First-principles data

Crystal, Space group, Case, Theory, Calculated largest spacing between adjacent energy levels near the Fermi level [eV], Calculated ε(lowest unoccupied) − ε(highest occupied) [eV]
InGa6P7, R3, "Al on the Ga site (site 1 of 2), doped with 16.7% aluminum", vdW-DF2, 1.562, 1.562